Calculated properties

CuZnBi [Cmcm]
functional: r2SCAN+rVV10
lowest optical phonon at the zone centre (negative if imaginary): 40.97 cm⁻¹

AgInCl₄ [#82]
functional: DFT-PBEsol
remark: without LO-TO splitting
highest zone-center phonon frequency: 310 cm-1

NaNbS$_{3}$ [R$\bar{3}$]
functional: vdW-DF-cx
volume: 22.4 Å³/atom

LiScTe$_{2}$ [P$\bar{3}$m1]
functional: rMS-RPBEl
calculated band gap: 0.78 eV

TaV$_{3}$C$_{4}$ [Pm$\bar{3}$m]
functional: GFN1-xTB (tight binding)
remark: without LO-TO splitting
highest zone-center phonon frequency: 1004 cm-1

LaFClI [R3m]
functional: PET-MAD-S 1.6+D3(BJ) (machine-learned potential)
lowest optical phonon at the zone centre (negative if imaginary): 77.16 cm⁻¹

CdY$_{4}$Zn$_{2}$Al [R$\bar{3}$m]
functional: DFT-r2SCAN
density of states within about 0.2 eV of the Fermi level: 0.742 states/eV per atom

Cd₄Mg₂SeSTe₄ [Cm]
functional: DFT-PBEsol
formation energy: -0.63 eV/atom

HgHf$_{2}$Ti [P4/mmm]
functional: PBEsol+DMFT
largest lasting moment of a d shell in the paramagnet: 0.091 μB
largest instantaneous moment of a d shell: 1.631 μB
mass enhancement of the quasiparticles: 1.041

NaBiTe2 [R3m]
functional: DFT (LDA)
volume: 32.1 Å³/atom

PdAg$_{2}$Ga [Fmmm]
functional: DFT-PBEsol
volume: 15.7 Å³/atom

MgCuAgHfTe$_{4}$ [I$\bar{4}$]
functional: DFT-PBEsol
bulk modulus: 48 GPa